HSE06 hybrid DFT run on 4H-SiC (space group P63mc, no. 186), Ag substituting for Si, 4H polytype, charge -2, spin 1/2, on the hexagonal site of Si, about C1 symmetry, nucleus: Si with 4 C at 1.81 to 1.90 Å, 1.81 Å from the atom with the most spin, mean of 2 alike finished: net spin on the atom (in its Voronoi cell) = 0.003 electrons, net s spin on the atom (in its PAW sphere) = -0.002 electrons, net p spin on the atom (in its PAW sphere) = -0.004 electrons, net d spin on the atom (in its PAW sphere) = 0.005 electrons
RPBE//r2SCAN+rVV10 run on otherwise bare GaN(10-10), reaction H* + H* → H2(g) (recombinative desorption) at two bonded surface atoms (In-H and N-H), 1.32 nm² cell (remark: not checked against measurements) finished: reaction energy (to the separated products) = 1.89 eV